* Lu4ScTl5 (space group P4/mmm): PET-OMat-S (machine-learned potential) (remark: doubtful: it relaxed to a cell whose proportions differ from the given one's by over 8%; without LO-TO splitting) highest Γ-point phonon frequency 154 cm-1
* Zr6NO (space group R-3): PET-OMat-S (machine-learned potential) (remark: without LO-TO splitting) highest Γ-point phonon frequency 496 cm-1
* Hf3Pt (space group Pm-3n): PET-OMat-S (machine-learned potential) (remark: without LO-TO splitting) highest Γ-point phonon frequency 206 cm-1
* Co2NiGa (space group P4/mmm): MACE-MPA-0 (machine-learned potential) (remark: without LO-TO splitting) highest Γ-point phonon frequency 233 cm-1
* ZnCu2GeSe4 (space group I-4): PET-OMat-S (machine-learned potential) (remark: without LO-TO splitting) highest Γ-point phonon frequency 242 cm-1
* Ba3ScBi2O9 (space group P-3m1): MACE-MPA-0 (machine-learned potential) (remark: without LO-TO splitting) highest Γ-point phonon frequency 662 cm-1
* LiTiCoSn (space group F-43m): DFT (r2SCAN) (remark: without LO-TO splitting) highest Γ-point phonon frequency 464 cm-1
* VMoN2 (space group Pmm2): PET-MAD-S 1.6 (machine-learned potential) (remark: without LO-TO splitting) highest Γ-point phonon frequency 602 cm-1
* Hf4Fe3Pt (space group Pmmm): SevenNet-l3i5 (machine-learned potential) (remark: without LO-TO splitting) highest Γ-point phonon frequency 200 cm-1
* Ni5Cu2 (space group Immm): PET-OMat-S (machine-learned potential) (remark: without LO-TO splitting) highest Γ-point phonon frequency 276 cm-1
* B2 IrAl (space group Pm-3m), at 8 gigapascals: MACE-MPA-0 (machine-learned potential) (remark: without LO-TO splitting) highest Γ-point phonon frequency 283 cm-1
* Cd3Hg3S2Te4 (space group P3m1): DFT (PBEsol) (remark: without LO-TO splitting) highest Γ-point phonon frequency 269 cm-1